{"compound": "hafnium cobalt silicide (HfCoSi)", "space_group": "Cmcm, orthorhombic", "method": "DFT-r2SCAN", "interband ε2 (0.5 eV)": 29, "interband ε2 (0.75 eV)": 37, "interband ε2 (1 eV)": 29, "interband ε2 (1.25 eV)": 25, "interband ε2 (1.5 eV)": 23, "interband ε2 (2 eV)": 18}
{"compound": "La2Mg6In3", "space_group": "P-62m", "method": "DFT-r2SCAN", "colour CIELAB (L*)": 80, "colour CIELAB (a*)": 1, "colour CIELAB (b*)": 1, "colour CIELAB (C*)": 2}